Simulation summary

| crystal | space group | method | result |
|---|---|---|---|
| K3H2Br3 | C2/m | r2SCAN+rVV10 | electron density of states mass 0.76 m_e; effective density of conduction states at 300 K 1.7e+19 per cm³; distance to the next conduction band 0.68 eV; hole mass 3.3 m_e; hole density of states mass 3.8 m_e; effective density of valence states at 300 K 1.9e+20 per cm³ |
| C24H12F8I2N6O2 | No. 2 | r2SCAN+rVV10 | electron density of states mass 4.5 m_e; effective density of conduction states at 300 K 2.4e+20 per cm³; distance to the next conduction band 0.84 eV; hole mass 20 m_e; hole density of states mass 12 m_e; effective density of valence states at 300 K 1.1e+21 per cm³ |
| thallium hexafluorogermanate (Tl2GeF6) | No. 164 | r²SCAN | electron density of states mass 0.88 m_e; effective density of conduction states at 300 K 2.1e+19 per cm³; distance to the next conduction band 1.68 eV; hole mass 2.2 m_e; hole density of states mass 13 m_e; effective density of valence states at 300 K 1.2e+21 per cm³ |
| SnBa2S4 | No. 33 | r2SCAN+rVV10 | electron density of states mass 2.9 m_e; effective density of conduction states at 300 K 1.2e+20 per cm³; distance to the next conduction band 0.00 eV; hole mass 2.5 m_e; hole density of states mass 2.1 m_e; effective density of valence states at 300 K 7.8e+19 per cm³ |
| BaNa4O3 | No. 9 | r²SCAN | electron density of states mass 0.41 m_e; effective density of conduction states at 300 K 6.6e+18 per cm³; distance to the next conduction band 2.19 eV; hole mass 5.8 m_e; hole density of states mass 8.5 m_e; effective density of valence states at 300 K 6.3e+20 per cm³ |
| GaInZnSe2S2 | No. 1 | r²SCAN | electron density of states mass 0.20 m_e; effective density of conduction states at 300 K 2.3e+18 per cm³; distance to the next conduction band 1.42 eV; hole mass 0.90 m_e; hole density of states mass 2.4 m_e; effective density of valence states at 300 K 9.6e+19 per cm³ |
| PaCo2AcO6 | No. 148 | r2SCAN+U | electron density of states mass 2.7 m_e; effective density of conduction states at 300 K 1.1e+20 per cm³; distance to the next conduction band of its spin 0.21 eV; distance to the conduction bottom of the other spin 0.23 eV; hole mass 3.0 m_e; hole density of states mass 3.0 m_e |
| PaCrBiO6 | No. 163 | r²SCAN | electron density of states mass 9.5 m_e; effective density of conduction states at 300 K 7.3e+20 per cm³; distance to the next conduction band of its spin 1.31 eV; hole mass 7.3 m_e; hole density of states mass 8.1 m_e; effective density of valence states at 300 K 5.8e+20 per cm³ |